Q: What does GGA-PBEsol give for Pd6PtMn7 (space group P4/mmm) (remark: doubtful)?
A: The density of states N(E) averaged over approximately E_F ± 0.4 eV is 0.482 states/eV per atom.